First-principles data

Cu6Au2Zn (space group #12)
functional: r2SCAN
Fermi-level DOS including spin-orbit effects: 0.27 per eV per atom

Y2SnTe (space group #141)
functional: r²SCAN+rVV10
Fermi-level DOS including spin-orbit effects: 0.15 per eV per atom

Ti5Ir4Cu (space group P4/mmm)
functional: r2SCAN
Fermi-level DOS including spin-orbit effects: 0.97 per eV per atom
binding energy per atom relative to free atoms (SOC included): 5.99 eV atom⁻¹

Sc5Ga2Sb (space group #140)
functional: r2SCAN
Fermi-level DOS including spin-orbit effects: 0.83 per eV per atom